[r2SCAN+rVV10] C15H13N3O4 [P21, #4]: electrons per atom (filled shells, C 2p) = 2.7, band centre from the valence band top (filled shells, C 2p) = -5.07 eV, electrons per atom (filled shells, H 1s) = 0.7, band centre from the valence band top (filled shells, H 1s) = -6.00 eV, electrons per atom (filled shells, O 2p) = 4.4, band centre from the valence band top (filled shells, O 2p) = -3.94 eV
[r2SCAN] PrRu3B2 [P6/mmm, #191]: states at the Fermi level = 0.61 per eV per atom
[r2SCAN] CaSnO2S [P4mm, #99]: volume = 17.1 Å³/atom
[r2SCAN+U] Ba3Cr2WO9 [P63/mmc]: bulk over shear modulus = 1.62, longitudinal sound speed = 6.02 km/s, transverse sound speed = 3.50 km/s, mean sound speed = 3.88 km/s, Debye temperature = 489 K, minimum lattice thermal conductivity = 1.3 W/(m K)
[r2SCAN] Cu2AuZn [Pmm2]: resistivity times mean free path along worst axis = 8.52 ×10⁻¹⁶ Ω m²
[r2SCAN] Sc4Co2Ag [R-3m, #166]: volume = 18.4 Å³/atom
[r2SCAN] Sc5Ru6Si [Immm] (remark: metallic, and in good metals electrons carry most of the heat): bulk over shear modulus = 2.44, longitudinal sound speed = 5.80 km/s, transverse sound speed = 2.98 km/s, mean sound speed = 3.34 km/s, Debye temperature = 399 K, minimum lattice thermal conductivity = 1.1 W/(m K)
[r2SCAN+U] SrCoPoO5 [C2/c]: distance to the next valence band of its spin = 0.00 eV
[r2SCAN+rVV10] KAgBaCl4 [P21/m, #11]: mean Bader basin volume (K) = 21.7 Å³, mean Bader basin volume (Ag) = 22.0 Å³, mean Bader basin volume (Ba) = 26.4 Å³, mean Bader basin volume (Cl) = 32.7 Å³
[r2SCAN+rVV10] HgSb2 [Cmcm, #63], Sb-121 Moessbauer spectrometry: mean isomer shift against InSb = -2.30 mm/s
[r2SCAN+rVV10] InCl2 [Pnna, #52]: distance to the next valence band = 0.00 eV
[r2SCAN] La3Cu2Sn7 [Cmmm, #65]: field gradient Vzz (Cu) = 0.44 ×10²¹ V/m², field gradient's asymmetry (Cu) = 0.16, quadrupole coupling size (Cu) = 2.33 MHz, highest NQR line (Cu) = 1.17 MHz
[r2SCAN] LaCu6In6 [Immm, #71]: unscreened plasma energy of free electrons = 5.10 eV, least unscreened plasma energy over polarisations = 4.68 eV, lowest plasmon = 12.37 eV, plasmonic quality −ε1/ε2 at 633 nm = 0.31, sunlight absorbed by an opaque piece = 34 %, daylight through a 10 nm film = 17 %
[r2SCAN] Ti3NiAl2N [Fd-3m, #227]: interband ε2 (3 eV) = 13, interband ε2 (5 eV) = 11
[r2SCAN] α-Y: states at the Fermi level per eV per atom of its element (Y 4d) = 0.75
[r2SCAN+U] NaBiCu2O4 [P4/nmm, #129]: field gradient Vzz (O) = -7.06 ×10²¹ V/m², field gradient's asymmetry (O) = 0.72, quadrupole coupling size (O) = 4.37 MHz, highest NQR line (O) = 1.21 MHz